First-principles data

Q: What does B3LYP-D4/C-PCM give for the first transition state (TS1) of aqueous Si–N bond cleavage by H2O, assisted by HF, in the Si(NH2)2(OH)-NHSiH3 cluster model of silicon nitride (3 further explicit waters, etchant at 1 mol/L, associative path; at this point: Si-O forms)?
A: The Si(central)–N(leaving) bond length is 1.709 angstrom, the magnitude of the imaginary frequency ν‡ is 104 1/cm, the r(Si–O, forming) is 2.467 angstrom and the ∠(incoming group···central atom–leaving group) is 85 deg.

Q: What does B2GP-PLYP-D3(BJ)//ωB97X-D3(BJ) give for the gas-phase dissociative electron attachment e⁻ + SnH2(SiH3) → SnH(SiH3)⁻ + H (remark: not checked against measurements)?
A: The 0 K thermochemical threshold energy is 0.53 eV.